Within RPBE//r2SCAN+rVV10, the reaction H* → H(g) (desorption of a radical) at a surface Ga atom on otherwise clean GaP(110) surface (one P neighbor left uncapped, A_cell = 1.25 nm²) (remark: not checked against measurements) is found to have an energy of desorption of 1.33 eV.